Computed values

## Ga3 Ir1 Ta2 in P6<sub>3</sub>/mmc
r2SCAN results
unsigned quadrupole coupling constant (QCC) of Ga: 20.7 MHz
frequency of the uppermost Ga NQR line: 10.9 MHz

## C<sub>5</sub>H<sub>9</sub>CuNO<sub>5</sub> in P-1
r2SCAN+rVV10 results
unsigned quadrupole coupling constant (QCC) of Cu: 90.7 MHz
frequency of the uppermost Cu NQR line: 45.4 MHz

## SrPtAl2Ge in I4mm
r2SCAN results
unsigned quadrupole coupling constant (QCC) of Al: 8.81 MHz
frequency of the uppermost Al NQR line: 2.60 MHz

## Rb3LaSc2Se6 in C2/m
r2SCAN+rVV10 results
unsigned quadrupole coupling constant (QCC) of Sc: 1.66 MHz
frequency of the uppermost Sc NQR line: 0.352 MHz

## C<sub>7</sub>H<sub>3</sub>BrFNO<sub>3</sub> in P2<sub>1</sub>
r2SCAN+rVV10 results
unsigned quadrupole coupling constant (QCC) of Br: 593 MHz
frequency of the uppermost Br NQR line: 298 MHz
V<sub>zz</sub> at the F nucleus: 27.8 ×10²¹ V/m²
asymmetry parameter of the electric field gradient at F: 0.24

## Pd1 Sc2 Zn1 in P4/mmm
r2SCAN results
unsigned quadrupole coupling constant (QCC) of Pd: 51.5 MHz
frequency of the uppermost Pd NQR line: 15.5 MHz
V<sub>zz</sub> at the Zn nucleus: 1.03 ×10²¹ V/m²
asymmetry parameter of the electric field gradient at Zn: 0.00
unsigned quadrupole coupling constant (QCC) of Zn: 3.03 MHz
frequency of the uppermost Zn NQR line: 0.909 MHz

## Ca1 La1 Np1 O6 in P-31c
r2SCAN results
unsigned quadrupole coupling constant (QCC) of O: 2.01 MHz
frequency of the uppermost O NQR line: 0.603 MHz

## Cu2 K2 Te4 U1 in C2/m
r2SCAN+rVV10 results
unsigned quadrupole coupling constant (QCC) of Cu: 7.60 MHz
frequency of the uppermost Cu NQR line: 4.30 MHz

## Sc3 Si3 V2 in P6<sub>3</sub>/mcm
r2SCAN results
unsigned quadrupole coupling constant (QCC) of V: 3.74 MHz
frequency of the uppermost V NQR line: 0.801 MHz
V<sub>zz</sub> at the Si nucleus: 3.47 ×10²¹ V/m²
asymmetry parameter of the electric field gradient at Si: 0.22

## Cu2 P2 Sc1 in P-3m1
r2SCAN results
unsigned quadrupole coupling constant (QCC) of Cu: 5.63 MHz
frequency of the uppermost Cu NQR line: 2.82 MHz
V<sub>zz</sub> at the P nucleus: 0.92 ×10²¹ V/m²
asymmetry parameter of the electric field gradient at P: 0.00

## La2 S5 Ti1 in Pnma
r2SCAN results
unsigned quadrupole coupling constant (QCC) of Ti: 17.8 MHz
frequency of the uppermost Ti NQR line: 3.64 MHz

## Cr3 In1 Mg2 S8 in R-3m
r2SCAN results
unsigned quadrupole coupling constant (QCC) of In: 54.5 MHz
frequency of the uppermost In NQR line: 9.08 MHz
V<sub>zz</sub> at the Cr nucleus: 1.39 ×10²¹ V/m²
asymmetry parameter of the electric field gradient at Cr: 0.45
unsigned quadrupole coupling constant (QCC) of Cr: 5.05 MHz
frequency of the uppermost Cr NQR line: 2.61 MHz

## As2 Ba1 Co1 O8 in R-3
r2SCAN+U results
unsigned quadrupole coupling constant (QCC) of Co: 135 MHz
frequency of the uppermost Co NQR line: 28.8 MHz
V<sub>zz</sub> at the As nucleus: -3.77 ×10²¹ V/m²
asymmetry parameter of the electric field gradient at As: 0.00
unsigned quadrupole coupling constant (QCC) of As: 28.3 MHz
frequency of the uppermost As NQR line: 14.2 MHz

## Hf3 Mn1 Sb2 Zr3 in P-62m
r2SCAN results
unsigned quadrupole coupling constant (QCC) of Zr: 28.2 MHz
frequency of the uppermost Zr NQR line: 7.94 MHz
V<sub>zz</sub> at the Mn nucleus: 3.09 ×10²¹ V/m²
asymmetry parameter of the electric field gradient at Mn: 0.09
unsigned quadrupole coupling constant (QCC) of Mn: 24.7 MHz
frequency of the uppermost Mn NQR line: 7.38 MHz

## Mg1 Nb2 O12 Pb4 Ti1 in Pmm2
r2SCAN results
unsigned quadrupole coupling constant (QCC) of Ti: 15.5 MHz
frequency of the uppermost Ti NQR line: 3.25 MHz

## La1 Li2 Np1 O6 in R-3
r2SCAN results
unsigned quadrupole coupling constant (QCC) of O: 1.96 MHz
frequency of the uppermost O NQR line: 0.576 MHz